* CaO$_{2}$ (space group C2/c): SevenNet-0 (machine-learned potential) V/N 13.0 A^3/atom
* K$_{4}$CdAs$_{2}$ (space group R$\bar{3}$m), at 4 GPa: DFT-r2SCAN electron band mass 0.27 m_e
* RuMo$_{5}$Al$_{2}$ (space group P$\bar{4}$m2): SevenNet-0 (machine-learned potential) VRH shear modulus G 75.89 GPa, Hill Young's modulus E$_{H}$ 206.0 GPa, elastic tensor component C$_{11}$ 384.1 GPa, elastic tensor component C$_{12}$ 178.1 GPa, elastic tensor component C$_{13}$ 161.4 GPa, elastic tensor component C$_{33}$ 398.6 GPa
* TaTiWMo (space group F$\bar{4}$3m): RPA@r2SCAN formation energy from the elements -0.03 eV per atom